First-principles data

According to r2SCAN+rVV10, C8H17NO8 in P-1 has a me* along a of 3.1 m0. At the r2SCAN level, TeOF₂ in P2₁ shows an electron m* at 26° relative to the c axis of 1.1 m0, an electron effective mass m* along a direction tilted 26° from the reciprocal axis a* of 3.3 m0 and a me*[010] of 4.3 m0. According to r2SCAN, scheelite-type SmVO₄ has a mn* parallel to the (001) plane of 2.3 m0 and a me*[001] of 12 m0. According to r2SCAN, Mg2Te3O8 in C2/c has an electron effective mass at 4° from the a axis of 1.4 m0, a me*[010] of 2.0 m0 and a me* (4° from c*) of 5.6 m0.